1. orthorhombic La₃CmO₄Cl₄ (space group Pmm2): r2SCAN formation energy from the elements -3.4 eV atom⁻¹
2. rhombohedral CaMg₂Zn₉ (space group R3̄m): r2SCAN C11 134 GPa, C12 46.6 GPa, C13 37.0 GPa, C33 163 GPa, C44 41.3 GPa, C14 12.1 GPa
3. triclinic InGa₃Sn (space group P1̄): r2SCAN formation energy from the elements 0.1 eV atom⁻¹
4. hexagonal TiMnGa (space group P6₃/mmc): r2SCAN formation energy from the elements -0.4 eV atom⁻¹
5. orthorhombic Ag₂(BF₄)F₂ (space group Pmc2₁): r2SCAN formation energy from the elements -2.1 eV atom⁻¹
6. monoclinic Cd₅GeCl₁₂ (space group C2/m): r2SCAN+rVV10 d_NN(Cd–Cl) 2.64 angstrom, d_NN(Ge–Cl) 2.68 angstrom
7. monoclinic Y₃Pt₄Ge₁₃ (space group Cc): r2SCAN mean atoms-in-molecules (AIM) basin volume for Y 15.1 Å³, mean atoms-in-molecules (AIM) basin volume for Pt 22.1 Å³, mean atoms-in-molecules (AIM) basin volume for Ge 18.2 Å³
8. monoclinic ZrTi₃Nb (space group C2/m): r2SCAN ρλ along the worst axis 32.4 ×10⁻¹⁶ Ω m²
9. monoclinic BiSc₆Se₂S₃ (space group C2/m): r2SCAN electric field gradient (EFG) V_zz at bismuth nuclei 13.9 ×10²¹ V/m², (V_xx − V_yy)/V_zz at the Bi site 0.26, magnitude of e²qQ/h at the Bi site 142 MHz, highest ν_NQR(Bi) 23.5 MHz, electric field gradient (EFG) V_zz at selenium nuclei 4.22 ×10²¹ V/m², (V_xx − V_yy)/V_zz at the Se site 0.17
10. cubic RbNpO₃ (space group Pm3̄m): r2SCAN net magnetization 0.4 Bohr magnetons per atom
11. BaPt2Cu (space group R-3m): r2SCAN volume 24 Å^3/atom
12. monoclinic AgIrI₄ (space group C2/m): HSE06 calculated direct band gap 1.85 eV, calculated band gap including spin-orbit coupling 1.24 eV, calculated SOC-corrected minimum direct gap 1.82 eV